* MgCdZn2TeSe3 (Cm): DFT-r2SCAN direction-averaged hole mass m_h (harmonic mean) 0.338 m0, highest zone-center phonon frequency of the computed cell 294.6 cm⁻¹, E_mix (ref. MgCdZn2Te4 and MgCdZn2Se4, both I-42m) 11.74 meV atom⁻¹